Au1 Cu5 Sn6 [C2/m], uniaxial strain ∥ [100]: +1.5% | DFT (PBEsol) | cell volume per atom: 19 A^3/atom
Al6 Cu2 Ni1 Ru3 [Cmmm], uniaxial strain ∥ [010]: -1.2% | DFT (PBEsol) | cell volume per atom: 13 A^3/atom
Ba3Zr2Te7 [I4/mmm] | DFT (PBEsol) | cell volume per atom: 36 A^3/atom
Mo1 P2 Zr1 [Imm2], uniaxial strain ∥ [001]: +0.5% | PET-OMAD-S (machine-learned potential) | cell volume per atom: 16 A^3/atom